Task: estimate the r2SCAN result for Al2Nb5C3 in R-3m.
Answer: net magnetization 0.00 μB per atom

Q: What does r²SCAN+rVV10 give for ferroelectric perovskite TiCdO3 in Pna2_1?
A: The shear modulus is 88 GPa and the elastic modulus (E) is 227 GPa.
Measurements on TiCdO3 (perovskite, Pnma) find a shear modulus of 98 GPa (isotropic aggregate).

Q: What does the study of doping limits (r²SCAN, against HSE06's band edges) give for tetragonal BaO2 in I4/mmm?
A: The VBM-referenced Fermi energy at the hole-doping limit is 0.42 eV.

Task: estimate the r2SCAN result for AlZnAg6 in P-6m2.
Answer: density 9.29 g/cc, energy relative to competing phases 31 meV atom⁻¹, cohesive energy Ec 2.81 eV/atom and DOS at the Fermi level 0.29 per eV per atom

Q: What does r²SCAN+U+rVV10 give for Ca2MnF6 in I4/mmm?
A: The maximum atomic magnetic moment μ_max is 4.43 μB, the Js is 0.00 T and the energetic preference for ferromagnetism over the lowest-lying alternative ordering is -5 meV per magnetic atom.

Task: estimate the G0W0 with the Bethe-Salpeter equation (from r²SCAN) result for Ruddlesden-Popper Ba2SnO4 in I4/mmm.
Answer: lowest G₀W₀-BSE excitation energy at Q = 0 4.79 eV and calculated binding energy of the exciton associated with the optical gap 0.37 eV

Task: estimate the r2SCAN result for Mn2BaSi2 in I4/mmm.
Answer: shear modulus 54 GPa and elastic modulus (E) 126 GPa

Q: What does r2SCAN give for the Pd5Mn(11-21) surface in P-62m?
A: The γ_surf is 1.61 J/m^2.

Task: estimate the r2SCAN result for CoFe7 in Im-3m.
Answer: volume per atom 11.5 Å^3/atom

Q: What does r2SCAN give for GaCu2Sc6 in Immm?
A: The E_f is -0.28 eV/atom.

Q: What does r2SCAN give for NiTi2Si2 in P4/mbm?
A: The volume per atom is 13.7 Å^3/atom.

Task: estimate the r2SCAN result for a neutral O vacancy in Ag2SiO3 in P212121.
Answer: vacancy-induced change in total magnetic moment 0.00 μB

Q: What does HSE06 with spin-orbit coupling where it matters, at 300 K give for LaSb3O9 in Cmcm?
A: The electron density-of-states effective mass (HSE06) is 0.36 mₑ.

Q: What does G0W0@r²SCAN (with r²SCAN's spin-orbit coupling added) give for columbite-type SnO2?
A: The calculated lowest direct G₀W₀ quasiparticle gap including SOC is 3.70 eV and the smallest vertical gap minus band gap by single-shot GW including spin-orbit effects is 0.00 eV.

Q: What does r2SCAN give for PmIrSi2 in Cmcm?
A: The E_f is -1.02 eV/atom.

Task: estimate the r2SCAN result for Nb27O in I4/mmm (spin polarisation off).
Answer: E_f -0.16 eV/atom

Task: estimate the r²SCAN+rVV10 result for SnSr2O4 in Pbam.
Answer: net magnetization 0.00 μB per atom

Q: What does r²SCAN+rVV10 give for AgBiOTe in P4/nmm?
A: The bulk elastic modulus is 77 GPa.

Q: What does r2SCAN give for the Pd3IrLa2Ge4(201) surface in P4mm?
A: The γ_surf is 1.24 J/m^2.

Task: estimate the r2SCAN result for ZrCu4S4 in I-42m.
Answer: density 4.76 g/cc, energy relative to competing phases 59 meV atom⁻¹ and cohesive energy Ec 4.38 eV/atom

Task: estimate the r2SCAN result for the InCo2Y6(011) surface in Immm.
Answer: γ_surf 1.12 J/m^2

Task: estimate the r2SCAN result for DyCr4Al8 in I4/mmm.
Answer: shear modulus 87 GPa and elastic modulus (E) 201 GPa

Q: What does r²SCAN+U give for Ti8Ga7InF48 in P-1?
A: The bulk elastic modulus is 29 GPa.

Q: What does r2SCAN give for the Ni2CuO4(311) surface in Fd-3m?
A: The γ_surf is 1.25 J/m^2.

Task: estimate the HSE06 without dispersion (on r²SCAN+rVV10's structures) result for In2SiS3 in P-1 (scheme: MBD-FI, parts: layers).
Answer: exfoliation energy (HSE06, no vdW correction) 2.8 meV Å⁻²

Task: estimate the r2SCAN result for Ru3ZrO8 in Immm (remark: 60% if the elements aren't told apart).
Answer: Wulff area fraction of the main facet family 39 %

Task: estimate the the study of adsorption in BEEF-vdW (on RPBE's structures) result for the (103) surface of PbZr2O2 in I4/mmm.
Answer: standard deviation of the hydrogen adsorption energy over the BEEF-vdW ensemble 0.10 eV

Task: estimate the the study of a defect (r²SCAN, along one configuration coordinate) result for tin-site indium (InSn) in SnBi12O20 in I23.
Answer: full width at half height of the defect luminescence band at 300 K 0.54 eV and defect Huang-Rhys factor S 15.5

Task: estimate the r2SCAN result for GaLaTe2 in R-3m.
Answer: shear modulus 19 GPa and elastic modulus (E) 47 GPa

Q: What does r2SCAN give for Cu6ZrO8 in Fm-3m?
A: The maximum atomic magnetic moment μ_max is 0.56 μB, the Js is 0.00 T and the energetic preference for ferromagnetism over the lowest-lying alternative ordering is -80 meV per magnetic atom.

Task: estimate the r2SCAN result for MnFe3Co4 in Im-3m.
Answer: E_f -0.23 eV/atom

Q: What does r2SCAN give for the K2Te3(011) surface in Pnma?
A: The adsorption energy of intact CH4 (r²SCAN) is -0.07 eV.